Simulation summary

## Ba<sub>2</sub>Sr<sub>2</sub>P<sub>2</sub>O (100) surface (I4/mmm), 12.1 Å film
r²SCAN+D4 results
remark: doubtful: the gap is so narrow that the bands may be crossed or inverted
computed minimum direct energy gap: 0.149 eV

## In<sub>4</sub>NAs<sub>2</sub>Sb (Cm)
r2SCAN results
average volume per atom: 26.6 Å^3/atom

## Sn<sub>2</sub>SSe<sub>3</sub> (R-3m)
r²SCAN+D3(BJ) results
average volume per atom: 25.9 Å^3/atom

## Zn<sub>2</sub>Si<sub>3</sub>O<sub>8</sub> (C2/m), neutral vacancy on the zinc sublattice, 26-atom cell
HSE06 results
remark: doubtful
computed largest energy gap near the Fermi level: 3.754 eV
net μ<sub>spin</sub> per cell: 2 μ_B

## Pb<sub>3</sub>Sn<sub>2</sub>Se<sub>4</sub>Te (11-20) surface (R3m), 8.6 Å film
PBEsol results
conduction band minimum below the vacuum level: 3.84 eV

## Hf<sub>3</sub>Zr<sub>2</sub>S<sub>9</sub>Se (P3m1), phosphorus-on-sulfur substitution (site 7 of 9), 1 in 27
r²SCAN+D3(BJ) results
length of lattice vector a: 3.663 Å
c lattice constant: 29.32 Å
mean dopant-site bond length (CN = 3): 2.573 Å
relative change in volume per atom: -0.273 %

## CaLaNi<sub>4</sub>Ge<sub>2</sub> (11-20) surface (P-6m2), 6.1 Å film
r2SCAN results
computed energy band gap: 0.00 eV

## MnCoPt6 (P4/mmm), Cu substituting for Co, 1 in 4
PBEsol results
remark: not the ground state
N(E) within ~0.4 eV of E<sub>F</sub>: 1.071 states/eV per atom
degree of spin polarisation around E<sub>F</sub>: -13.89 %
net μ<sub>spin</sub> per cell: 25.73 μ_B
largest single-site spin moment (m<sub>max</sub>): 3.742 μ_B